DFT results

Compound; Symmetry; Case; Functional; Remark; Formation energy [eV/atom]
Hf2RhAu3; P4mm; -; MS2; -; -0.71
LuAgCuAl; F-43m; -; LDA; -; -0.34
Nb6Mg3Ag; Amm2; -; r2SCAN; -; 0.13
BaLaCuS2Se; Cmcm; -; vdW-DF2; doubtful: it includes the strain energy of another functional's geometry; -1.83
Ru5CoAl6; Cmmm; -; r2SCAN; -; -0.70
HfTi3Si2C6; P3m1; -; HSE06; doubtful: it includes the strain energy of another functional's geometry; -0.20
Cu2InSn; Pmmn; Pmmn before relaxation; r2SCAN; -; 0.00
Cu4CoAl5; P4/mmm; -; MACE-MPA-0 (machine-learned potential); -; -0.27
Hf2VWC4; C2/m; -; SevenNet-0 (machine-learned potential); -; -0.63
MgPd4Zn2Ga; Cmmm; -; BEEF-vdW; doubtful: it includes the strain energy of another functional's geometry; -0.59
Rb2K2MgBi2; R-3m; -; r2SCAN; -; -0.48
Rb2CdZnF6; Fm-3m; -; r2SCAN; -; -2.78
HfFeNiSi2; I-4m2; -; r2SCAN-L; -; -0.59
Ga4AsTe3; Cmmm; -; PBEsol; -; -0.18
TlFeCl6; R-3; -; LDA; doubtful: it includes the strain energy of another functional's geometry; -0.81
Ti3W3Al2C4; P3m1; -; PBEsol; -; -0.56